crystal, symmetry, functional, result
Cs2LuF5, C2/m, r2SCAN shifted to the HSE06 gap, long-wavelength refractive index 1.49; high-frequency dielectric constant ε_∞ 2.21; refractive index at 589 nm 1.50; zero-frequency electronic birefringence Δn(0) 0.011; Δn(589 nm) 0.011; Abbe number (ν_d) 98
Fr2HfS3, Cmcm, r2SCAN+rVV10 shifted to the HSE06 gap, long-wavelength refractive index 2.10; high-frequency dielectric constant ε_∞ 4.42; refractive index at 589 nm 2.21; zero-frequency electronic birefringence Δn(0) 0.099; Δn(589 nm) 0.169; Abbe number (ν_d) 12
tribarium tungstate, Fm-3m, r2SCAN shifted to the HSE06 gap, long-wavelength refractive index 2.03; high-frequency dielectric constant ε_∞ 4.11; refractive index at 589 nm 2.08; Abbe number (ν_d) 27; absorption threshold for vertical transitions at α = 1 μm⁻¹ 4.41 eV; calculated energy difference ΔE (absorption onset minus band gap) 0.32 eV
TaVO5, P4/n, r2SCAN shifted to the HSE06 gap, long-wavelength refractive index 2.21; high-frequency dielectric constant ε_∞ 4.87; refractive index at 589 nm 2.30; zero-frequency electronic birefringence Δn(0) 0.062; Δn(589 nm) 0.080; Abbe number (ν_d) 18
Ag3TaSe3S, R3m, r2SCAN+rVV10 shifted to the HSE06 gap, long-wavelength refractive index 2.39; high-frequency dielectric constant ε_∞ 5.70; refractive index at 589 nm 2.57; zero-frequency electronic birefringence Δn(0) 0.005; Δn(589 nm) 0.011; absorption threshold for vertical transitions at α = 1 μm⁻¹ 3.01 eV
Ba2ZnAmO6, Fm-3m, r2SCAN shifted to the HSE06 gap, long-wavelength refractive index 2.27; high-frequency dielectric constant ε_∞ 5.16; refractive index at 589 nm 2.41; absorption threshold for vertical transitions at α = 1 μm⁻¹ 2.70 eV; calculated energy difference ΔE (absorption onset minus band gap) 0.44 eV; absorption threshold for vertical transitions at α = 10 μm⁻¹ 2.86 eV
CsCaZrF7, Cmcm, r2SCAN shifted to the HSE06 gap, long-wavelength refractive index 1.48; high-frequency dielectric constant ε_∞ 2.20; refractive index at 589 nm 1.49; zero-frequency electronic birefringence Δn(0) 0.011; Δn(589 nm) 0.011; Abbe number (ν_d) 87
C6H10N4O, P-1, r2SCAN+rVV10 shifted to the HSE06 gap, long-wavelength refractive index 1.63; high-frequency dielectric constant ε_∞ 2.66; refractive index at 589 nm 1.66; zero-frequency electronic birefringence Δn(0) 0.329; Δn(589 nm) 0.359; Abbe number (ν_d) 32